Calculated properties

optB88-vdW run on KLiTaNbO6 (C2), on the lattice of LiAgTaNbO6 finished: calculated band-gap energy = 3.66 eV
r2SCAN+rVV10 run on ordered GaTe0.25Se0.75 (P3m1, #156), +1% biaxial strain in (0001), no Poisson relaxation finished: direction-averaged hole mass mh (harmonic mean) = 0.189 m0